Calculated properties

According to ωB97M-V/SMD//B3LYP-D4, the second transition state in the aqueous cleavage of the Si-Cl bond of SiCl2(OH)-Cl by OH⁻ (3 further explicit waters, etchant at 1 mol/L, associative path; at this point: Si-Cl breaks and 3 H transfers) has a WBI(Si–Cl_leaving) of 0.32, a q_IAO(central Si) of 1.46 e and an IAO partial charge of the leaving chlorine atom of -0.77 e.
At the ωB97M-V/SMD//B3LYP-D4 level, the transition state in the aqueous cleavage of the Si-Cl bond of Si(OH)3-Cl by HF (3 further explicit waters, etchant at 1 mol/L, direct path with no adduct; at this point: Si-F forms, Si-Cl breaks and 2 H transfers) shows a WBI(Si–Cl_leaving) of 0.72, a q_IAO(central Si) of 1.78 e, an IAO partial charge of the leaving chlorine atom of -0.46 e and a Wiberg bond order of the Si–F bond being formed of 0.19.
At the ωB97M-V/SMD//B3LYP-D4 level, the first transition state in the aqueous cleavage of the Si-Cl bond of Si(SiH3)3-Cl (a cluster model of silicon after a halogen's etch) by H3PO4 (3 further explicit waters, etchant at 1 mol/L, associative path; at this point: Si-O forms) shows a WBI(Si–Cl_leaving) of 0.56, a q_IAO(central Si) of 0.28 e, an IAO partial charge of the leaving chlorine atom of -0.53 e and a Wiberg bond order of the Si–O bond being formed of 0.23.
According to ωB97M-V/SMD//B3LYP-D4, the second transition state in the aqueous cleavage of the Si-Cl bond of SiCl3-Cl by F⁻ (3 further explicit waters, etchant at 1 mol/L, associative path; at this point: Si-Cl breaks) has a WBI(Si–Cl_leaving) of 0.26, a q_IAO(central Si) of 1.37 e and an IAO partial charge of the leaving chlorine atom of -0.67 e.
According to ωB97M-V/SMD//B3LYP-D4, the third intermediate in the aqueous cleavage of the Si-Cl bond of SiCl3-Cl by water (helped by HF) (3 further explicit waters, etchant at 1 mol/L, associative path; at this point: adduct) has a WBI(Si–Cl_leaving) of 0.64, a q_IAO(central Si) of 1.30 e, an IAO partial charge of the leaving chlorine atom of -0.46 e and a Wiberg bond order (WBO) of the new silicon–oxygen bond of 0.70.